gas-phase reaction MoOCl4 + Si(OH)(OSiH3)3 → MoO(OH)Cl3 + SiCl(OSiH3)3, second reactant: a molecular model of a lone silanol; surface modeled: silica by ωB97M-V//ωB97X-D3(BJ) (remark: not checked against measurements) → Gibbs energy of reaction at 100 °C and 1 bar 8.1 kJ/mol, Gibbs energy of reaction at 200 °C and 1 bar 7.8 kJ/mol, Gibbs energy of reaction at 300 °C and 1 bar 7.7 kJ/mol, Gibbs energy of reaction at 400 °C and 1 bar 7.6 kJ/mol
gaseous WCl5(OSiMe3), name: pentachloro(trimethylsiloxo)tungsten by binary-encounter-Bethe (BEB) theory on Hartree-Fock orbitals with an ωB97M-V threshold (remark: not checked against measurements) → electron-impact ionization rate coefficient (Maxwellian electrons, kT = 2 eV) 4.9e-16 m³/s, electron-impact ionization rate coefficient (Maxwellian electrons, kT = 3 eV) 4.8e-15 m³/s, electron-impact ionization rate coefficient (Maxwellian electrons, kT = 5 eV) 3.6e-14 m³/s, electron-impact ionization rate coefficient (Maxwellian electrons, kT = 10 eV) 2e-13 m³/s
sapphire (aluminum oxide), carbon–calcium defect pair (C(O)–Ca(Al)), charge 0, spin 1/2, about C1 symmetry, nucleus: Al with 5 O at 1.77 to 2.20 Å and 1 C at 1.94 Å, 1.94 Å from the atom with the most spin by DD-PBE0 on HSE06 geometries (remark: this charge is never the stable one; the isotropic part lacks core polarization) → isotropic ²⁷Al hyperfine coupling a 99.2 MHz, axial ²⁷Al hyperfine coupling b (A∥ = a + 2b) 10.3 MHz
MoSSe homobilayer with atomic sequence Se-Mo-S-S-Mo-Se from the bottom, on the sliding pathway from AbA BcB to AbA CaC, 2 GPa pressure applied perpendicular to the layers, first letter is the lowest site, anion sites in capitals by optB86b-vdW (remark: not checked against measurements) → lattice constant (fixed at the lone layer's) 3.225 Å, change in the electrostatic potential step (vacuum above minus below) 204.0 mV, switchable 2D polarization (half the magnitude of the change in the vertical dipole per area) 0.903 pC/m, 2D elastic constant C11 of one layer 127.1 N/m, 2D elastic constant C12 of one layer 28.4 N/m
reaction Mo((CH3)3CN)2(N(CH3)2)2* → Mo((CH3)3CN)2(N(CH3)2)* + N(CH3)2* on Si-terminated tetragonal MoSi2(112) precovered with 4.8 H per nm², 1.65 nm² of surface per periodic cell by harmonic transition-state theory on optB88-vdW//rev-vdW-DF2 (remark: the same calculation in rev-vdW-DF2 missed its lab check on clean surfaces' barriers; may be too fast, as any rise to the separated fragments isn't counted) → log10 of the forward rate constant in s⁻¹ (200 °C) 10.4, log10 of the forward rate constant in s⁻¹ (300 °C) 10.9, log10 of the forward rate constant in s⁻¹ (400 °C) 11.3, log10 of the reaction probability per collision from the gas (300 °C, if the layer doesn't block it) 0.0
In-Ga-O in the amorphous phase (In:Ga at. ratio 3:1), O atom (neighbours Ga at 1.95 Å (which has 6 O), In at 2.00 Å (4 O), In at 2.08 Å (5 O)), defect-free quenched configuration #5, spectral broadening 1 eV, measured ZnO peak used as the energy calibration standard by LAK with a full core hole on r²SCAN geometries (remark: such values missed their lab check; a learned potential made the glass) → peak energy of the O K-edge absorption (5th of 5 peaks) 544.2 eV
Pd2Si in P-62m, Fe2P-type structure, in tension along [10-10], other stresses relaxed by r2SCAN (remark: this method missed its lab check; in r2SCAN an instability sets in before the peak) → ideal tensile strength (first peak of the true stress) 15.2 GPa, ratio of the ideal strength to the Young's modulus 0.150
reaction Al(iPr-amd)(C2H5)* → Al(iPr-amd)* + C2H5* on Al/Cu-terminated η2-CuAl(001) (axes b < c < a), iPr-amd: N,N'-diisopropylacetamidinate by RPBE//rev-vdW-DF2 (remark: this method puts whole depositions too far uphill) → reaction energy (each species adsorbed separately) 0.13 eV
bare Al(111), reaction F* + BF2* → BF3 (ligand's removal by a reducing agent's fragment; following BF3 → BF2* + F*; the grafted B is bonded to one Al of the surface), 1.10 nm² cell by RPBE//r²SCAN+rVV10 (remark: not checked against measurements) → activation barrier 0.10 eV, reverse barrier (from the adsorbed products) 0.03 eV
the reaction NH3* → NH2* + H* on Ru(10-15) precovered with 1.8 PhEt per nm², 1.69 nm² cell, PhEt: ethylbenzene by harmonic transition-state theory on RPBE//rev-vdW-DF2 → log10 of the forward rate constant in s⁻¹ (200 °C) 3.1, log10 of the forward rate constant in s⁻¹ (300 °C) 4.9, log10 of the forward rate constant in s⁻¹ (400 °C) 6.2, log10 of the backward rate constant in s⁻¹ (300 °C, per site at unit coverages) -0.1
B out-diffusion at the Al-terminated (110) face of γ-TiAl, indices of the four-atom cell, 1.5 B atoms/nm², from its most stable site 2.15 to 5 Å deep to that up to 2.15 Å deep by rev-vdW-DF2 (remark: not checked against measurements; a whole plane shifted sideways, so it may depend on the slab's size) → overall barrier (without zero-point energy) 1.97 eV, zero-point correction to the barrier -0.04 eV, rate prefactor (300 °C) 1e+13 s⁻¹
rutile TiO2 with 2 La for Ti and 1 O vacancy in 16 formula units, lowest arrangement found, stress-free, space group P1, the ideal rutile cell's axes a ≤ b by PBEsol (remark: the same calculation in r2SCAN+rVV10 missed its lab check; the rutile cell is partly reconstructed; the rutile cell can't hold a distortion that may lower it; the cell is polar, so this may be a frozen ferroelectric's response; undoped rutile TiO2 comes out much too soft) → soft-mode frequency along a 28 cm-1, soft-mode frequency along b 28 cm-1, soft-mode frequency along c 28 cm-1, soft-mode share of the ionic permittivity along a 0.23, soft-mode share of the ionic permittivity along b 0.33, soft-mode share of the ionic permittivity along c 0.64
Si₃H₈* on Mo₃Si(110) (Si-terminated) with 5.9 I per nm² pre-adsorbed, 1.35 nm² of surface per periodic cell by rev-vdW-DF2 (remark: it may split as it lands) → longest Si-H bond length within the adsorbate 1.50 Å, Si-Si bond length within the adsorbate 2.35 Å
Ir(acac)3* + H* → Ir(acac)2* + Hacac* step on iridium (100), Hacac: acetylacetone (enol), acac: acetylacetonate by harmonic transition-state theory on RPBE//rev-vdW-DF2 (remark: only an estimate, as no saddle converged) → log10 of the forward rate constant in s⁻¹ (200 °C, per site at unit coverages) -10.0, log10 of the forward rate constant in s⁻¹ (300 °C, per site at unit coverages) -5.8, log10 of the forward rate constant in s⁻¹ (400 °C, per site at unit coverages) -2.9, log10 of the backward rate constant in s⁻¹ (300 °C, per site at unit coverages) -15.5
α-cristobalite SiO2(101) with 4.9 Si-H per nm², C atom (in C5H9O2; bonded to H, O and 2 C) of reacted acetylacetone (enol) (turned into C5H9O2 (with H from the slab, on Si)), coverage 0.61 per nm² by PBEsol ΔSCF on r²SCAN+rVV10 geometries (remark: its lab check passed, but had no case like this; other products may be lower) → core-level C 1s binding energy (from the vacuum level of the adsorbate-free surface, calibrated to one measured line) 291.95 eV
hydroxylated rutile SnO₂(110) with 4.7 on-top OH and 4.7 bridging OH per square nanometre, reaction OH* + EtOH → OEt* + H2O (surface group's replacement), cell cross-section 1.29 nm² parallel to the surface by rev-vdW-DF2//r²SCAN+rVV10 (remark: not checked against measurements; a lower path may exist; sensitive to the slab's thickness) → activation barrier (from the adsorbed state) 0.86 eV, transition-state energy (relative to the separated reactants) 0.17 eV, reverse barrier (from the adsorbed products) 0.62 eV
In-Ga-O in the amorphous phase (In:Ga at. ratio 1:1), Ga atom (bonded to 4 O at 1.83 to 1.85 Å), non-defective cell, melt-quench realization 5 by r²SCAN with semicore states (remark: such values missed their lab check; a learned potential made the glass) → quadrupole coupling C_Q of ⁷¹Ga -8.0 MHz
Na-Al co-doped wurtzite ZnO with 8.33% Na and 8.33% Al on the cation sites, 0 GPa, one Zn₄₀Na₄Al₄O₄₈ quasirandom supercell, spatially uniform +P to −P switching through P6_3/mmc by LDA (remark: not checked against measurements) → switching barrier 74.4 meV per formula unit, energy of the reversed state relative to the start, with the dopants left in place 3.3 meV per formula unit, spontaneous polarization (half the charge switched along c) 86.6 μC/cm²
amorphous Ga-Zn oxide (Ga:Zn = 1:5), O atom (bonded to 1 Ga and 3 Zn; 3.17 Å from the defect) at an O vacancy holding one H (charge +1; as H on metal; the missing O was bonded to 1 Ga and 3 Zn; nearest metals Ga at 1.7 Å, Zn at 2.0 Å, Zn at 2.3 Å, Zn at 2.4 Å and Zn at 3.4 Å) by LAK on r²SCAN geometries (remark: such values missed their lab check; a learned potential made the glass) → quadrupole coupling C_Q of ¹⁷O 2.89 MHz
beta-silicon nitride, bismuth dopant on a silicon site (Bi(Si)), charge -2, spin 1/2, about Cs symmetry, nucleus: Si with 4 N at 1.67 to 1.78 Å, 3.46 Å from the atom with the most spin, mean of 2 alike by r²SCAN on HSE06 geometries (remark: the isotropic part lacks core polarization) → isotropic ²⁹Si hyperfine coupling a 1.17 MHz, axial ²⁹Si hyperfine coupling b (A∥ = a + 2b) -1.25 MHz
individual Bi adatom at the Rh(111) B-step with triangular microfacets by transition-state theory on r²SCAN+rVV10 with PBEsol's prefactor (remark: this method missed its lab check on barriers; the slab's magnetism may be an artefact) → rate per path of hopping on the terrace (25 °C) 5.7e+08 s⁻¹, rate per path of hopping on the terrace (100 °C) 2.7e+09 s⁻¹, rate per path of hopping on the terrace (250 °C) 1.6e+10 s⁻¹, rate per path of hopping on the terrace (400 °C) 4.3e+10 s⁻¹
wurtzite aluminum nitride in P6₃mc, carbon dopant on an aluminum site (C(Al)), spin-polarized, total moment 0 μB at charge state -1 and 1 μB at charge state -2, not the lowest-energy structure but a metastable one at charge state -1 by DD-r²SCAN (remark: it has rearranged away from the named sites; one charge is never the lowest (negative U); other motions may carry the capture; one vibration describes it poorly; from an extrapolated curve; such barriers missed their lab check, and real ones can be far lower) → Marcus capture barrier (hole capture at charge -2) 1.06 eV
Al₃Ni₂ in P3̄m1, vacancy-mediated migration of molybdenum, replacing nickel, with a nickel-site vacancy as its partner by RPBE on r²SCAN geometries (remark: the same calculation in r2SCAN missed its lab check; an upper bound) → activation energy of diffusion at a fixed vacancy concentration 1.45 eV
ferroelectric orthorhombic hafnia, tungsten dopant on a hafnium site (W(Hf)), charge 0, spin 1, about C1 symmetry, nucleus: Hf with 7 O at 2.03 to 2.25 Å, 3.48 Å from the atom with the most spin by r²SCAN on HSE06 geometries (remark: hardly checked against measurements for such a metal; the electron may be partly the host's own; the isotropic part lacks core polarization) → isotropic ¹⁷⁷Hf hyperfine coupling a 6.92 MHz, axial ¹⁷⁷Hf hyperfine coupling b (A∥ = a + 2b) 0.30 MHz